DFT results

hybrid DFT (HSE06) predicts that a neutral missing germanium atom (VGe) (site 1 of 4) in Ge4S4SnTe in Cm (30 atoms per supercell) has a calculated maximum gap around the Fermi energy of 0.421 eV and a calculated HOMO-LUMO energy gap ΔE_HL of 0.000 eV.

DFT-PBEsol predicts that a (110)-oriented Au2InSb surface in P4/mmm (slab thickness = 11.2 Å) (remark: doubtful: this method may have relaxed the cell to another structure than the given one) has a N(E) within ~0.2 eV of E_F of 0.378 states/eV per atom.

DFT (LDA) predicts that a neutral Cr vacancy in Cr4GeSe8 in F-43m (26-atom cell) has a N(E) within ~0.4 eV of E_F of 0.346 states/eV per atom, a spin polarisation near the Fermi level of 65.73 %, a total spin moment per cell of 16.84 μB and a maximum site-projected spin moment of 3.066 μB.

hybrid DFT (HSE06) predicts that OSr2Te in Cmcm has an a-axis lattice constant of 4.260 Å, a unit-cell edge length b of 14.81 Å, a lattice constant c of 7.247 Å, a mass per unit volume of 4.631 g/cm³, an average distance from each atom to its closest neighbor of 2.660 Å and an average distance from Te to its 17 nearest neighbors of 3.849 Å.

hybrid DFT (HSE06) predicts that Sr2HfPbO6 in P21/c has a calculated maximum gap around the Fermi energy of 4.002 eV and a calculated HOMO-LUMO energy gap ΔE_HL of 4.002 eV.

r2SCAN+rVV10 gives germanium at the antimony position (GeSb) in InO3Sb in R3m (substitution level 1/7) a total spin moment per cell of 1 μB and a maximum site-projected spin moment of 0.155 μB.

SevenNet-0 (machine-learned potential) predicts that iron at the ruthenium position (FeRu) in Ca2La2Ru in P2/m (substitution level 1/6) has an energy of substitution of 1.47 eV.

r2SCAN+D4 gives a neutral Br-on-Hg antisite in Ag2HgBr4 in I-42m (35-atom cell, from the pure elements) (remark: doubtful: it includes the strain energy of another functional's geometry) a defect formation enthalpy ΔH_f of 1.88 eV.